Simulation summary

compound; symmetry; theory; result
LaPd4ZnAl2; R-3m; DFT-r2SCAN; states at the Fermi level 0.42 per eV per atom
Eu3Y(PO4)4; Cm; DFT-r2SCAN; "elastic constant (C44) 39.7 GPa; elastic constant (C55) 103 GPa; elastic constant (C66) 32.1 GPa; elastic constant (C15) 17.7 GPa; elastic constant (C25) 30.9 GPa; elastic constant (C35) 28.0 GPa"
Pd2CuIn; Pmmn; DFT-r2SCAN; "colour CIELAB (L*) 80; colour CIELAB (a*) 0.00; colour CIELAB (b*) 7; colour CIELAB (C*) 7"
Na3MgHP2O8; P-1; DFT-r2SCAN; "bulk over shear modulus 1.72; longitudinal sound speed 6.95 km/s; transverse sound speed 3.98 km/s; mean sound speed 4.42 km/s; Debye temperature 596 K; minimum lattice thermal conductivity 1.7 W/(m K)"
Ca3PBr3; P21/m; DFT-r2SCAN; r2SCAN gap without the coupling 2.11 eV
BSe; Fmm2; r2SCAN+rVV10; energy of formation -0.20 eV per atom
Y2FeIr4P3; P-4m2; DFT-r2SCAN; "field gradient Vzz (Y) -3.45 ×10²¹ V/m²; field gradient's asymmetry (Y) 0.28; field gradient Vzz (Fe) -5.30 ×10²¹ V/m²; field gradient's asymmetry (Fe) 0.00"
silver cobalt oxide (AgCoO2); P6_3/mmc; r2SCAN+U; energy of formation -0.94 eV per atom
CaMn2O4; Pnma; r2SCAN+U; net moment 0.00 μB per atom
Y2CuSn2; C2/m; DFT-r2SCAN; states at the Fermi level 0.42 per eV per atom
CuRh2Te4; Fd-3m; DFT-r2SCAN; "shear modulus 25.4 GPa; Young's modulus 69.1 GPa; Poisson ratio 0.36; density 7.73 g/cm³; hydrostatic bulk modulus 81.8 GPa; universal anisotropy index 0.15"
La2Mg4AgAu; Amm2; DFT-r2SCAN; energy of formation -0.39 eV per atom